Ba₃Gd₂IrO₉ in P3̄m1, #164 by DFT-HSE06 -> calculated least direct gap 1.71 eV
BaYCuSe₃ in Cmcm, #63 by DFT-HSE06 -> calculated least direct gap 2.08 eV, calculated band gap with spin-orbit coupling 1.72 eV